AuP$_{3}$Zn in C2/m by vdW-DF-C09 -> formation energy from the elements 0.03 eV atom⁻¹
CuPtZr$_{2}$ in P4/mmm by PBEsol -> formation energy from the elements -0.55 eV atom⁻¹
C$_{4}$Hf$_{2}$TiW in C2/m by r2SCAN (remark: doubtful: it includes the strain energy of another functional's geometry) -> formation energy from the elements -0.84 eV atom⁻¹
Ga$_{2}$In$_{4}$P$_{3}$Sb$_{3}$ in C2 by PBEsol -> formation energy from the elements -0.14 eV atom⁻¹
In$_{2}$N$_{4}$P$_{2}$Sc$_{3}$Y in C2/m by MACE-MPA-0 (machine-learned potential) -> formation energy from the elements -0.91 eV atom⁻¹
WS2 in Pmn21, sheet, 1 layer by PET-OMat-S (machine-learned potential) (remark: doubtful: it includes the strain energy of another functional's geometry) -> formation energy from the elements -0.65 eV atom⁻¹
AlAs$_{3}$GaIn in P3m1 by revPBE -> formation energy from the elements -0.36 eV atom⁻¹
In2GaSb3 in I-4m2 by PET-OMat-S (machine-learned potential) -> formation energy from the elements -0.11 eV atom⁻¹